Q: What does DFT-PBEsol give for randomly distributed Cu_Al substitutional defects in AlCu₃ (Pmmn) (Al-site fraction 25%, overall site fraction 6.2/100)?
A: The typical distance from Al to the nearest Al is 3.61 Å, the typical distance from Al to the nearest Cu is 2.55 Å and the typical distance from Cu to the nearest Cu is 2.53 Å.

Q: What does ωB97M-V//ωB97X-D3(BJ) give for removal of one neutral chlorine atom from gaseous WF₄Cl₂⁻ to leave WF₄Cl⁻ (remark: not checked against measurements; far from the other functionals)?
A: The dissociation energy at 0 K is 3.92 eV.

Task: estimate the DFT (r2SCAN) result for an In atom (bonded to 6 O; 3.17 Å from the defect) at interstitial H (charge -1; as H on metal; nearest metals Ga at 1.6 Å, Ga at 2.1 Å, Ga at 3.1 Å, In at 3.2 Å and In at 3.2 Å) in In-Ga-Zn oxide (amorphous, 3:1:1 metal atomic ratio) (remark: not checked against measurements; a learned potential made the glass; usually not the lowest form at this charge; without the cell's charged background, about 0.2 eV higher per unit of positive charge; with the core hole its sign may differ).
Answer: initial-state In 1s binding-energy shift (relative to its element's mean in the defect-free film) 0.08 eV and initial-state In 1s binding-energy shift (relative to the same atom without the defect) 0.02 eV

Task: estimate the rev-vdW-DF2 result for P_ad on free-standing ML 2H-WSe₂ (remark: the same atoms are lower as another defect; such values missed their lab check).
Answer: transition level above valence band (+1/0) -0.03 eV, transition level below conduction band (+1/0) 1.63 eV, transition level relative to the vacuum level (+1/0) -5.34 eV, transition level above valence band (0/-1) 1.25 eV, transition level below conduction band (0/-1) 0.35 eV and transition level relative to the vacuum level (0/-1) -4.07 eV

Q: What does DD-PBE0 on r2SCAN+rVV10 geometries give for perovskite SrTiO₃:Ca (7 Ca_Sr per 8 f.u.) (one quasi-random cell, stress-free, space group Pm) (remark: not checked against measurements)?
A: The calculated band gap is 3.9 eV.

Task: estimate the DFT-PBEsol result for InPdSr (Pnma) (relaxed using the r2SCAN functional, b the shortest axis and c the longest).
Answer: product ρλ of resistivity and mean free path (constant mean free path, along a) 23.3 ×10⁻¹⁶ Ω m², product ρλ of resistivity and mean free path (constant mean free path, along b) 12.0 ×10⁻¹⁶ Ω m², product ρλ of resistivity and mean free path (constant mean free path, along c) 30.2 ×10⁻¹⁶ Ω m² and product ρλ of resistivity and mean free path (constant mean free path, from the conductivity's mean over directions) 18.9 ×10⁻¹⁶ Ω m²

Task: estimate the HSE06 on r2SCAN+rVV10 geometries result for a free-standing (011) film of 7 cation layers cut from monoclinic (P21/c) ZrO2 (bare) (remark: not checked against measurements; the k-mesh can miss a band edge).
Answer: electron affinity (from the bulk band edge, face with the higher vacuum level) 2.13 eV and electron affinity (from the bulk band edge, face with the lower vacuum level) 1.72 eV

Q: What does r2SCAN+rVV10//rev-vdW-DF2 give for CdI2-type VI₂ (P3̄m1) (remark: not checked against measurements; open d shells are described poorly without a U)?
A: The harmonic enthalpy of formation at 298 K (from solid V and I2 gas at 1 bar) is -1.115 eV/atom.